DFT results

According to r2SCAN meta-GGA, Ag at the Sn position (AgSn) in cubic perovskite barium stannate (1 in 7) has a total spin moment per cell of 1 Bohr magnetons and a maximum local spin moment of 0.384 Bohr magnetons.
According to PBEsol+SOC, Ti at the Sb position (TiSb) in SnSb<sub>2</sub>Te<sub>4</sub> (space group R-3m, No. 166) (1 in 8) (remark: doubtful: the moment doesn't fit the electron count, so bands are partly filled on this k-mesh) has a total spin moment per cell of 0.888 Bohr magnetons, a maximum local spin moment of 0.736 Bohr magnetons and a maximum magnitude of the site-projected orbital moment of 0.095 Bohr magnetons.
According to GGA-PBEsol, Er at the Sr position (ErSr) in cubic perovskite strontium metasilicate (12.5% Er) (remark: doubtful) has a total spin moment per cell of 2.383 Bohr magnetons and a maximum local spin moment of 2.366 Bohr magnetons.
According to HSE06 hybrid DFT, I at the Se position (ISe) in CeSeH (space group P6<sub>3</sub>/mmc, No. 194) (1 in 8) has a total spin moment per cell of 8.884 Bohr magnetons and a maximum local spin moment of 0.940 Bohr magnetons.
According to vdW-DF-cx, a neutral H interstitial in ZrTiGe2O8 (space group Cm) (36-atom cell) (remark: doubtful: the moment doesn't fit the electron count, so bands are partly filled on this k-mesh) has a total spin moment per cell of 0.779 Bohr magnetons and a maximum local spin moment of 0.574 Bohr magnetons.
According to DFT-LDA, In at the Co position (InCo) in CsCl-type cobalt monosilicide (12.5% In) (remark: doubtful) has a total spin moment per cell of 0.000 Bohr magnetons.
At the HSE06 hybrid DFT level, Sb at the Te position (SbTe) (10-fold site) in Tl<sub>4</sub>PbTe<sub>3</sub> (space group I4/mcm, No. 140) (16.7% Sb) (remark: doubtful) shows a total spin moment per cell of 0.500 Bohr magnetons and a maximum local spin moment of 0.206 Bohr magnetons.
According to GGA-PBEsol, the neutral Ba vacancy (VBa) in Ba<sub>3</sub>Cr<sub>2</sub>S<sub>6</sub> (space group R-3c, No. 167) (44-atom cell) (remark: not the ground state) has a total spin moment per cell of 22 Bohr magnetons and a maximum local spin moment of 2.616 Bohr magnetons.
According to GGA-PBEsol, La at the Zr position (LaZr) in ZrNbO<sub>4</sub>F (space group P222<sub>1</sub>, No. 17) (1 in 4) (remark: doubtful) has a total spin moment per cell of 0.492 Bohr magnetons and a maximum local spin moment of 0.056 Bohr magnetons.
According to DFT-LDA, the neutral As vacancy (VAs) (site 4 of 5) in Al<sub>7</sub>P<sub>2</sub>As<sub>5</sub> (space group Cm, No. 8) (42-atom cell) (remark: doubtful) has a total spin moment per cell of 0.495 Bohr magnetons and a maximum local spin moment of 0.028 Bohr magnetons.
At the r²SCAN+D3(BJ) level, Zn substituting for In in spinel CdIn2O4 (space group Fd-3m) (1 in 16) shows a total spin moment per cell of 1 Bohr magnetons and a maximum local spin moment of 0.117 Bohr magnetons.
According to r2SCAN meta-GGA, Al at the Ti position (AlTi) in zinc hexafluorotitanate (space group P-31c, No. 163) (1 in 6) has a total spin moment per cell of 1 Bohr magnetons and a maximum local spin moment of 0.082 Bohr magnetons.
At the HSE12s level, Mn at the Co position (MnCo) in FeCoNiAl (space group F-43m, No. 216) (1 in 8) (remark: doubtful) shows a total spin moment per cell of 44.89 Bohr magnetons.
According to SCAN+rVV10, Nb at the Bi position (NbBi) in rhombohedral double perovskite Ba<sub>2</sub>BiTaO<sub>6</sub> (1 in 4) has a total spin moment per cell of 1.999 Bohr magnetons and a maximum local spin moment of 1.335 Bohr magnetons.
At the rVV10 level, Nb at the Ge position (NbGe) in orthorhombic germanium monosulfide (1 in 16) shows a total spin moment per cell of 3 Bohr magnetons and a maximum local spin moment of 1.562 Bohr magnetons.
At the r2SCAN meta-GGA level, Nb substituting for Si in β-Si3N4 (space group P63/m) (4.17% Nb) shows a total spin moment per cell of 1 Bohr magnetons.